Simulation summary

formula  symmetry  system  theory  remark  result
InAl₇N₈  Cm  substitutional Ag on the In site (Ag(In)), an ordered alloy  HSE06 hybrid DFT  -  distance from the Ag atom to its nearest neighbour, N (charge -2) 2.20 Å; displacement of the Ag atom from the lattice site (charge -2) 0.14 Å
h-BN  P63/mmc  Ag on B's site  DD-RSH-CAM  this charge state isn't settled  distance from the Ag atom to its nearest neighbour, N (charge +1) 2.14 Å; displacement of the Ag atom from the lattice site (charge +1) 1.30 Å; distance from the Ag atom to its nearest neighbour, N (charge 0) 2.12 Å; displacement of the Ag atom from the lattice site (charge 0) 1.22 Å; distance from the Ag atom to its nearest neighbour, N (charge -1) 2.16 Å; displacement of the Ag atom from the lattice site (charge -1) 1.24 Å
w-aluminum nitride  -  Ag interstitial (Agᵢ)  r2SCAN meta-GGA  this charge state isn't settled  distance from the Ag atom to its nearest neighbour, N (charge +2) 2.05 Å; distance from the Ag atom to its nearest neighbour, N (charge +1) 2.05 Å; distance from the Ag atom to its nearest neighbour, N (charge 0) 2.08 Å; distance from the Ag atom to its nearest neighbour, N (charge -1) 2.07 Å